DFT results

Q: What does PBE+D3(BJ) give for the (010) surface of GeSi2N4 (P21/m) (7.4 Å film)?
A: The calculated minimum direct band gap is 0.956 eV.

Q: What does PBE0@PBE give for ordered MoSe0.5S1.5 (Cm, #8)?
A: The calculated minimum direct band gap is 2.594 eV.